Calculated properties

crystal; symmetry; theory; result
Cu4InLa2Sn3; P-4m2, #115; r²SCAN; "La 5d PDOS per atom integrated over occupied states 2.2; occupied La 5d band center relative to the Fermi level -2.18 eV; La 4f PDOS per atom integrated over occupied states 0.2; occupied La 4f band center relative to the Fermi level -1.61 eV; Cu 3d PDOS per atom integrated over occupied states 9.7; occupied Cu 3d band center relative to the Fermi level -3.24 eV"
BaCuPdSn2; I-4m2, #119; r²SCAN; "Sn 5s PDOS per atom integrated over occupied states 1.6; occupied Sn 5s band center relative to the Fermi level -7.33 eV; Sn 5p PDOS per atom integrated over occupied states 3.2; occupied Sn 5p band center relative to the Fermi level -2.42 eV"
Ag4AlGa3Sr2; P-4m2, #115; r²SCAN; "Al 3p PDOS per atom integrated over occupied states 2.4; occupied Al 3p band center relative to the Fermi level -2.56 eV"
O7Si2V2; P-1, #2; r2SCAN+U; "V 3d PDOS per atom integrated over occupied states 3.1; centroid of the occupied V 3d PDOS (E_VBM = 0) -2.18 eV; Si 3p PDOS per atom integrated over occupied states 0.9; centroid of the occupied Si 3p PDOS (E_VBM = 0) -6.21 eV; O 2p PDOS per atom integrated over occupied states 5.1; centroid of the occupied O 2p PDOS (E_VBM = 0) -4.50 eV"
C11H13N3O9Zn; P-1, #2; r2SCAN+rVV10; "C 2p PDOS per atom integrated over occupied states 2.5; centroid of the occupied C 2p PDOS (E_VBM = 0) -4.72 eV; O 2p PDOS per atom integrated over occupied states 4.8; centroid of the occupied O 2p PDOS (E_VBM = 0) -3.22 eV"
MoO4Sr2; Immm, #71; r2SCAN+U; "Mo 4d PDOS per atom integrated over occupied states 3.8; occupied Mo 4d band center relative to the Fermi level -4.38 eV; O 2p PDOS per atom integrated over occupied states 5.1; occupied O 2p band center relative to the Fermi level -4.04 eV"
CaCoZn11; C2/m, #12; r²SCAN; "Co 3d PDOS per atom integrated over occupied states 8.1; occupied Co 3d band center relative to the Fermi level -1.83 eV; Zn 3d PDOS per atom integrated over occupied states 10; occupied Zn 3d band center relative to the Fermi level -7.72 eV"
O5Se2Ti2Y2; I4/mmm, #139; r²SCAN; "Y 4d PDOS per atom integrated over occupied states 1.5; centroid of the occupied Y 4d PDOS (E_VBM = 0) -3.42 eV; Ti 3d PDOS per atom integrated over occupied states 2.0; centroid of the occupied Ti 3d PDOS (E_VBM = 0) -5.38 eV; O 2p PDOS per atom integrated over occupied states 4.9; centroid of the occupied O 2p PDOS (E_VBM = 0) -4.61 eV"
NiPt2V; I4/mmm, #139; r²SCAN; "V 3d PDOS per atom integrated over occupied states 3.8; occupied V 3d band center relative to the Fermi level -2.38 eV; Ni 3d PDOS per atom integrated over occupied states 8.8; occupied Ni 3d band center relative to the Fermi level -1.64 eV; Pt 5d PDOS per atom integrated over occupied states 8.9; occupied Pt 5d band center relative to the Fermi level -4.18 eV"
RuTa2V; P4/mmm, #123; r²SCAN; "Ta 5d PDOS per atom integrated over occupied states 3.9; occupied Ta 5d band center relative to the Fermi level -2.53 eV; V 3d PDOS per atom integrated over occupied states 4.0; occupied V 3d band center relative to the Fermi level -1.36 eV; Ru 4d PDOS per atom integrated over occupied states 7.2; occupied Ru 4d band center relative to the Fermi level -3.36 eV"
Cl8Ga2PbU; P2/m, #10; r2SCAN+rVV10; "U 6d PDOS per atom integrated over occupied states 2.1; U 5f PDOS per atom integrated over occupied states 2.8; centroid of the occupied U 5f PDOS (E_VBM = 0) -0.86 eV; Cl 3p PDOS per atom integrated over occupied states 5.3; centroid of the occupied Cl 3p PDOS (E_VBM = 0) -3.20 eV"
C7H8N2S; P21/c; r2SCAN+rVV10; "C 2p PDOS per atom integrated over occupied states 2.8; centroid of the occupied C 2p PDOS (E_VBM = 0) -5.27 eV; H 1s PDOS per atom integrated over occupied states 0.7; centroid of the occupied H 1s PDOS (E_VBM = 0) -6.31 eV; N 2p PDOS per atom integrated over occupied states 3.8; centroid of the occupied N 2p PDOS (E_VBM = 0) -4.11 eV"
Ti4Pt2Zn5; P2/m; r²SCAN; "Ti 3d PDOS per atom integrated over occupied states 3.1; occupied Ti 3d band center relative to the Fermi level -1.66 eV; Pt 5d PDOS per atom integrated over occupied states 9.0; occupied Pt 5d band center relative to the Fermi level -4.12 eV; Zn 3d PDOS per atom integrated over occupied states 10; occupied Zn 3d band center relative to the Fermi level -7.38 eV"
FMnO4P; P-1, #2; r2SCAN+U; "Mn 3d PDOS per atom integrated over occupied states 4.7; centroid of the occupied Mn 3d PDOS (E_VBM = 0) -4.49 eV; P 3p PDOS per atom integrated over occupied states 1.0; centroid of the occupied P 3p PDOS (E_VBM = 0) -5.12 eV; O 2p PDOS per atom integrated over occupied states 5.0; centroid of the occupied O 2p PDOS (E_VBM = 0) -2.87 eV"
ClNiO2; P-1, #2; r2SCAN+U+rVV10; "Ni 3d PDOS per atom integrated over occupied states 8.2; occupied Ni 3d band center relative to the Fermi level -4.16 eV; Cl 3p PDOS per atom integrated over occupied states 5.5; occupied Cl 3p band center relative to the Fermi level -3.70 eV; O 2p PDOS per atom integrated over occupied states 4.2; occupied O 2p band center relative to the Fermi level -5.32 eV"
I3RbTl2; I4/mmm, #139; r2SCAN+rVV10; "Rb 4p PDOS per atom integrated over occupied states 6.0; centroid of the occupied Rb 4p PDOS (E_VBM = 0) -10.14 eV; Tl 6s PDOS per atom integrated over occupied states 2.0; centroid of the occupied Tl 6s PDOS (E_VBM = 0) -4.08 eV; Tl 6p PDOS per atom integrated over occupied states 0.9; I 5p PDOS per atom integrated over occupied states 5.4"